DFT results

With LC-ωPBE-D3(BJ)/SMD//B3LYP-D4, we obtain for the oxidation of the In–As bond in the InAs cluster model In(OH)2(H2O)-AsH2 by Cl2 in aqueous solution (explicit solvation by 3 extra waters, 1 molar etchant, oxidation in more than one elementary step) (remark: this method missed its lab check; the metal has fewer neighbors than in many solids, so may react far more easily than its film; the metal may hold too few waters; ωB97M-V's barriers on metals are below measured ones) an activation free energy at 25 °C (largest rise from the reactants or any earlier minimum) of 36.4 kJ/mol and a base-10 logarithm of the per-bond Eyring rate in s⁻¹ at 25 °C and an etchant concentration of 1 mol L⁻¹ of 6.4.
With r2SCAN-D4/SMD//B3LYP-D4, we obtain for water attack facilitated by H3PO4(aq) on the SiN_x model cluster Si(NH2)2(OH)-N(SiH3)2 with rupture of the Si–N bond (plus 3 explicit H2O, etchant conc. 1 M, proceeding associatively on a path other than the lowest found) (remark: this method missed its lab check; ωB97M-V's Si-N barriers are far below those from measured etch rates) an activation free energy at 25 °C (largest rise from the reactants or any earlier minimum) of 69.7 kJ/mol.
Calculations on Si-H cleavage by NH2O⁻(aq) in SiH(SiH3)2-H (cluster model for Si) (extra explicit waters: 3, etchant: 1 M, mechanism: associative) with LC-ωPBE-D3(BJ)/SMD//B3LYP-D4 (remark: this method missed its lab check) yield an activation free energy at 25 °C (largest rise from the reactants or any earlier minimum) of 75.0 kJ/mol and a base-10 logarithm of the per-bond Eyring rate in s⁻¹ at 25 °C and an etchant concentration of 1 mol L⁻¹ of -0.3.
Calculations on the breaking of the Si-N bond by OH⁻(aq) in SiN_x modeled as the cluster Si(NH2)2(OH)-NHSiH3 (extra explicit waters: 3, etchant: 1 M, mechanism: associative) with PBE0-D3(BJ)/SMD//B3LYP-D4 (remark: this method missed its lab check; ωB97M-V's Si-N barriers are far below those from measured etch rates) yield an activation free energy at 25 °C (largest rise from the reactants or any earlier minimum) of 63.7 kJ/mol and a base-10 logarithm of the per-bond Eyring rate in s⁻¹ at 25 °C and an etchant concentration of 1 mol L⁻¹ of 1.6.
With LC-ωPBE-D3(BJ)/SMD//B3LYP-D4, we obtain for the aqueous cleavage of the Si-O bond of Si(CH2SiH3)(OH)2-OSiH3 (a cluster model of a low-k film or a silane's monolayer) by HF (plus 3 explicit H2O, etchant conc. 1 M, proceeding associatively on a path other than the lowest found) (remark: this method missed its lab check) an activation free energy at 25 °C (largest rise from the reactants or any earlier minimum) of 70.0 kJ/mol.
Calculations on the oxidation of the Si–Ge bond in the SiGe cluster model SiHF2-GeH3 by H2O2 in aqueous solution (explicit solvation by 3 extra waters, 1 molar etchant, oxidation in more than one elementary step) with ωB97M-V/C-PCM//B3LYP-D4 (remark: this method missed its lab check; ωB97M-V's barriers for Ge and SiGe are far above those from measured etch rates) yield an activation free energy at 25 °C (largest rise from the reactants or any earlier minimum) of 67.7 kJ/mol and a base-10 logarithm of the per-bond Eyring rate in s⁻¹ at 25 °C and an etchant concentration of 1 mol L⁻¹ of 0.9.
Calculations on the aqueous cleavage of the Si-H bond of Si(BH3⁻)(SiH3)(OH)-H (a cluster model of silicon with boron) by F⁻ (extra explicit waters: 3, etchant: 1 M, mechanism: associative) with ωB97M-V/C-PCM//B3LYP-D4 (remark: this method missed its lab check; continuum solvation is poor at so high a charge) yield an activation free energy at 25 °C (largest rise from the reactants or any earlier minimum) of 108.4 kJ/mol and a base-10 logarithm of the per-bond Eyring rate in s⁻¹ at 25 °C and an etchant concentration of 1 mol L⁻¹ of -6.2.
With r2SCAN-D4/SMD//B3LYP-D4, we obtain for the aqueous cleavage of the Ti-O bond of Ti(OH)3-OTi(OH)3 (a cluster model of TiO2) by H3PO4 (3 further explicit waters, etchant at 1 mol/L, an alternative to the lowest path found, a path on which the metal first binds the new group) (remark: this method missed its lab check; the metal has fewer neighbors than in many solids, so may react far more easily than its film; the metal may hold too few waters; ωB97M-V's barriers on metals are below measured ones; forms with a further bridge, which can be much lower, were left out) an activation free energy at 25 °C (largest rise from the reactants or any earlier minimum) of 48.6 kJ/mol.
Calculations on the aqueous cleavage of the Sn-O bond of Sn(OH)3-OIn(OH)2(H2O) (a cluster model of an oxide of In, Ga, Zn or Sn, such as IGZO or ITO) by OH⁻ (with 3 extra water molecules treated explicitly, 1 mol L⁻¹ etchant, via hydrolysis) with ωB97M-V/C-PCM//B3LYP-D4 (remark: this method missed its lab check; the metal has fewer neighbors than in many solids, so may react far more easily than its film; the metal may hold too few waters; ωB97M-V's barriers on metals are below measured ones; forms with a further bridge, which can be much lower, were left out) yield an activation free energy at 25 °C (largest rise from the reactants or any earlier minimum) of 48.3 kJ/mol and a base-10 logarithm of the per-bond Eyring rate in s⁻¹ at 25 °C and an etchant concentration of 1 mol L⁻¹ of 4.3.
Calculations on the B(OH)2-OSi(OH)3 + HF + H3O⁺ reaction in water (B-O cleavage, borosilicate glass cluster model) (reactants plus 3 explicit H2O, preformed etchant complex conc. 1 M, associative mechanism, alt. to lowest path found) with LC-ωPBE-D3(BJ)/SMD//B3LYP-D4 (remark: this method missed its lab check) yield an activation free energy at 25 °C (largest rise from the reactants or any earlier minimum) of 51.0 kJ/mol.
With ωB97M-V/SMD//B3LYP-D4, we obtain for the aqueous cleavage of the Si-Cl bond of Si(SiH3)3-Cl (a cluster model of silicon after a halogen's etch) by HO2⁻ (keeping its O-O bond) (plus 3 explicit H2O, etchant conc. 1 M, proceeding associatively on a path other than the lowest found) (remark: this method missed its lab check; rough, as a constrained structure stands in for a saddle) an activation free energy at 25 °C (largest rise from the reactants or any earlier minimum) of 39.8 kJ/mol.
Calculations on the Si–N scission reaction between F⁻ and a water-solvated silicon nitride cluster (SiF3-NHSiH3) (plus 3 explicit H2O, etchant conc. 1 M, proceeding associatively on a path other than the lowest found) with ωB97M-V/SMD//B3LYP-D4 (remark: this method missed its lab check; ωB97M-V's Si-N barriers are far below those from measured etch rates) yield an activation free energy at 25 °C (largest rise from the reactants or any earlier minimum) of 57.1 kJ/mol.
Calculations on the aqueous cleavage of the Si-Si bond of SiH(OSiH3)(SiH3)-SiH3 (a cluster model of silicon's native oxide) by water (associative pathway in pure water, 3 extra explicit H2O) with r2SCAN-D4/SMD//B3LYP-D4 (remark: this method missed its lab check) yield an activation free energy at 25 °C (largest rise from the reactants or any earlier minimum) of 102.9 kJ/mol and a log10 of the reaction rate per bond in 1/s from the Eyring equation for pure water at 25 °C of -5.2.
Calculations on the aqueous-phase hydrolysis of the Si-O linkage by water in the Si(OH)3-OSi(OH)3 cluster representing SiO2 (associative pathway in pure water, 2 extra explicit H2O) with r2SCAN-D4/SMD//B3LYP-D4 (remark: this method missed its lab check) yield an activation free energy at 25 °C (largest rise from the reactants or any earlier minimum) of 82.5 kJ/mol and a log10 of the reaction rate per bond in 1/s from the Eyring equation for pure water at 25 °C of -1.7.
Calculations on the aqueous cleavage of the Si-N bond of Si(NH2)3-NHSiH3 (a cluster model of silicon nitride) by HO2⁻ (keeping its O-O bond) (3 further explicit waters, etchant at 1 mol/L, associative path) with ωB97M-V/C-PCM//B3LYP-D4 (remark: this method missed its lab check; ωB97M-V's Si-N barriers are far below those from measured etch rates) yield an activation free energy at 25 °C (largest rise from the reactants or any earlier minimum) of 68.3 kJ/mol and a base-10 logarithm of the per-bond Eyring rate in s⁻¹ at 25 °C and an etchant concentration of 1 mol L⁻¹ of 0.8.
Calculations on aqueous-phase H2PO4⁻-induced Zn–O cleavage of Zn(OH)(H2O)2–OZn(OH)(H2O)2 (a cluster representing an oxide of In, Ga, Zn or Sn, such as IGZO or ITO) (3 additional explicit waters, etchant concentration 1 mol L⁻¹, via initial coordination of the entering ligand to the metal, not the lowest route located) with PBE0-D3(BJ)/SMD//B3LYP-D4 (remark: this method missed its lab check; the metal has fewer neighbors than in many solids, so may react far more easily than its film; the metal may hold too few waters; ωB97M-V's barriers on metals are below measured ones; forms with a further bridge, which can be much lower, were left out) yield an activation free energy at 25 °C (largest rise from the reactants or any earlier minimum) of 26.1 kJ/mol.
With ωB97M-V/SMD//B3LYP-D4, we obtain for the aqueous cleavage of the Si-Ge bond of Si(GeH3)(OH)2-GeH3 (a cluster model of SiGe) by HF2⁻ (no further explicit waters, etchant at 1 mol/L, associative path) (remark: this method missed its lab check; with so few waters the separated reactants lie too high, so the etchant seems too reactive; ωB97M-V's barriers for Ge and SiGe are far above those from measured etch rates) an activation free energy at 25 °C (largest rise from the reactants or any earlier minimum) of 35.3 kJ/mol, a base-10 logarithm of the per-bond Eyring rate in s⁻¹ at 25 °C and an etchant concentration of 1 mol L⁻¹ of 6.6 and a log_10 of the per-bond second-order Eyring rate constant (M⁻¹ s⁻¹) at 25 °C in the dilute limit of 7.2.
Calculations on B–O scission by aqueous F⁻ in borosilicate glass modeled as the BF2–OSi(OH)3 cluster (extra explicit waters: 3, etchant: 1 M, mechanism: associative) with ωB97M-V/SMD//B3LYP-D4 (remark: this method missed its lab check; a lower path may exist) yield a maximum Gibbs energy rise from the reactants or any on- or off-path minimum to a later transition state at 25 °C of 133.8 kJ/mol, a base-10 logarithm of the per-bond Eyring rate in s⁻¹ at 25 °C and an etchant concentration of 1 mol L⁻¹ of -10.6 and a log_10 of the per-bond second-order Eyring rate constant (M⁻¹ s⁻¹) at 25 °C in the dilute limit of 3.4.
With LC-ωPBE-D3(BJ)/SMD//B3LYP-D4, we obtain for aqueous Si–N bond cleavage by H3PO4 at a Si(NH2)-NH corner site of the Si4(NH)6 cage model of silicon nitride (other corners H-terminated) (3 extra explicit H2O, [etchant] = 1 M, direct route, no adduct) (remark: this method missed its lab check; ωB97M-V's Si-N barriers are far below those from measured etch rates) an activation free energy at 25 °C (largest rise from the reactants or any earlier minimum) of 17.3 kJ/mol and a base-10 logarithm of the per-bond Eyring rate in s⁻¹ at 25 °C and an etchant concentration of 1 mol L⁻¹ of 9.8.
Calculations on the aqueous cleavage of the Hf-O bond of Hf(OH)3-OSi(OH)3 (a cluster model of a silicate of Hf) by acid hydrolysis with H3O⁺ (with 3 extra water molecules treated explicitly, 1 mol L⁻¹ etchant, via hydrolysis) with ωB97M-V/C-PCM//B3LYP-D4 (remark: this method missed its lab check; the metal has fewer neighbors than in many solids, so may react far more easily than its film; the metal may hold too few waters; ωB97M-V's barriers on metals are below measured ones; forms with a further bridge, which can be much lower, were left out) yield an activation free energy at 25 °C (largest rise from the reactants or any earlier minimum) of 86.5 kJ/mol and a base-10 logarithm of the per-bond Eyring rate in s⁻¹ at 25 °C and an etchant concentration of 1 mol L⁻¹ of -2.4.
Calculations on the aqueous cleavage of the Si-Si bond of Si(SiH3)2(OH)-SiH3 (a cluster model of silicon) by two HF (3 further explicit waters, etchant at 1 mol/L, its parts already together, an alternative to the lowest path found, associative path) with ωB97M-V/C-PCM//B3LYP-D4 (remark: this method missed its lab check) yield an activation free energy at 25 °C (largest rise from the reactants or any earlier minimum) of 122.1 kJ/mol.
Calculations on H3O⁺-assisted hydrolysis of InF2(H2O)–OIn(OH)2(H2O) (a cluster mimicking In2O3) at the In–O bond in water (with 3 extra water molecules treated explicitly, 1 mol L⁻¹ etchant, via hydrolysis) with r2SCAN-D4/SMD//B3LYP-D4 (remark: this method missed its lab check; the metal has fewer neighbors than in many solids, so may react far more easily than its film; the metal may hold too few waters; ωB97M-V's barriers on metals are below measured ones; forms with a further bridge, which can be much lower, were left out) yield an activation free energy at 25 °C (largest rise from the reactants or any earlier minimum) of 48.0 kJ/mol and a base-10 logarithm of the per-bond Eyring rate in s⁻¹ at 25 °C and an etchant concentration of 1 mol L⁻¹ of 4.4.
With ωB97M-V/C-PCM//B3LYP-D4, we obtain for Nb-O bond breaking by F⁻(aq) in Nb2O5 modeled as a NbO(OH)2-ONbO(OH)2 cluster (3 additional explicit waters, etchant concentration 1 mol L⁻¹, via initial coordination of the entering ligand to the metal, not the lowest route located) (remark: this method missed its lab check; the metal has fewer neighbors than in many solids, so may react far more easily than its film; the metal may hold too few waters; ωB97M-V's barriers on metals are below measured ones; forms with a further bridge, which can be much lower, were left out) an activation free energy at 25 °C (largest rise from the reactants or any earlier minimum) of 81.2 kJ/mol.
Calculations on the Si–C bond-breaking reaction between H2O and the organosilicate low-k model compound SiF3-CH3 in the aqueous phase (associative pathway in pure water, 3 extra explicit H2O) with r2SCAN-D4/SMD//B3LYP-D4 (remark: this method missed its lab check) yield an activation free energy at 25 °C (largest rise from the reactants or any earlier minimum) of 134.0 kJ/mol and a log10 of the reaction rate per bond in 1/s from the Eyring equation for pure water at 25 °C of -10.7.
Calculations on In–As bond cleavage in In(OH)2(H2O)-AsH2 (a cluster model of InAs) by HF in aqueous solution (3 additional explicit waters, etchant concentration 1 mol L⁻¹, via initial coordination of the entering ligand to the metal, not the lowest route located) with DLPNO-CCSD(T)/CBS//B3LYP-D4 plus ωB97M-V/SMD solvation (remark: this method missed its lab check; the metal has fewer neighbors than in many solids, so may react far more easily than its film; the metal may hold too few waters; ωB97M-V's barriers on metals are below measured ones) yield an activation free energy at 25 °C (largest rise from the reactants or any earlier minimum) of 107.6 kJ/mol.
With ωB97M-V/SMD//B3LYP-D4, we obtain for the aqueous cleavage of the Si-O bond of Si(OH)F2-OH by OH⁻ (plus 3 explicit H2O, etchant conc. 1 M, proceeding associatively on a path other than the lowest found) (remark: this method missed its lab check) an activation free energy at 25 °C (largest rise from the reactants or any earlier minimum) of 76.6 kJ/mol.
With PBE0-D3(BJ)/SMD//B3LYP-D4, we obtain for Si–Si bond breaking by HF attack on SiH2(OH)-SiH3 in water (cluster model for Si) (plus 3 explicit H2O, etchant conc. 1 M, proceeding associatively on a path other than the lowest found) (remark: this method missed its lab check) an activation free energy at 25 °C (largest rise from the reactants or any earlier minimum) of 86.7 kJ/mol.
Calculations on Si-Ge bond breaking by F⁻(aq) in SiGe modeled as a Si(GeH3)F2-GeH3 cluster (extra explicit waters: 3, etchant: 1 M, mechanism: associative) with ωB97M-V/SMD//B3LYP-D4 (remark: this method missed its lab check; ωB97M-V's barriers for Ge and SiGe are far above those from measured etch rates) yield an activation free energy at 25 °C (largest rise from the reactants or any earlier minimum) of 40.0 kJ/mol, a base-10 logarithm of the per-bond Eyring rate in s⁻¹ at 25 °C and an etchant concentration of 1 mol L⁻¹ of 5.8 and a log_10 of the per-bond second-order Eyring rate constant (M⁻¹ s⁻¹) at 25 °C in the dilute limit of 7.1.
Calculations on the aqueous Si-N bond-breaking etch reaction between two HF molecules and the Si(NHSiH3)2F-NHSiH3 cluster model of SiN_x (with 3 extra water molecules treated explicitly, 1 mol L⁻¹ preassembled etchant, via an associative pathway) with r2SCAN-D4/SMD//B3LYP-D4 (remark: this method missed its lab check; ωB97M-V's Si-N barriers are far below those from measured etch rates) yield an activation free energy at 25 °C (largest rise from the reactants or any earlier minimum) of 41.9 kJ/mol and a log10 of the per-bond transition state theory rate in s⁻¹ at 25 °C with 1 M preformed etchant complex of 5.4.
With PBE0-D3(BJ)/SMD//B3LYP-D4, we obtain for the aqueous cleavage of the Hf-O bond of Hf(OH)3-OY(OH)2(H2O) (a cluster model of doped or mixed HfO2) by water (hydrolytic cleavage in neat water with 3 additional explicit waters) (remark: this method missed its lab check; the metal has fewer neighbors than in many solids, so may react far more easily than its film; the metal may hold too few waters; ωB97M-V's barriers on metals are below measured ones; forms with a further bridge, which can be much lower, were left out) an activation free energy at 25 °C (largest rise from the reactants or any earlier minimum) of 54.5 kJ/mol and a log10 of the reaction rate per bond in 1/s from the Eyring equation for pure water at 25 °C of 3.3.
Calculations on OH⁻ attack on a Ga(OH)2(H2O)-PH2 cluster representing GaP with Ga–P bond rupture in aqueous medium (no further explicit waters, etchant at 1 mol/L, an alternative to the lowest path found, hydrolysis) with PBE0-D3(BJ)/SMD//B3LYP-D4 (remark: this method missed its lab check; the metal has fewer neighbors than in many solids, so may react far more easily than its film; the metal may hold too few waters; with so few waters the separated reactants lie too high, so the etchant seems too reactive; ωB97M-V's barriers on metals are below measured ones) yield an activation free energy at 25 °C (largest rise from the reactants or any earlier minimum) of 119.0 kJ/mol.
Calculations on the aqueous cleavage of the Si-O bond of Si(OSiH3)3-OH (a cluster model of SiO2) by HF2⁻ (3 further explicit waters, etchant at 1 mol/L, associative path) with PBE0-D3(BJ)/SMD//B3LYP-D4 (remark: this method missed its lab check) yield an activation free energy at 25 °C (largest rise from the reactants or any earlier minimum) of 56.4 kJ/mol and a base-10 logarithm of the per-bond Eyring rate in s⁻¹ at 25 °C and an etchant concentration of 1 mol L⁻¹ of 2.9.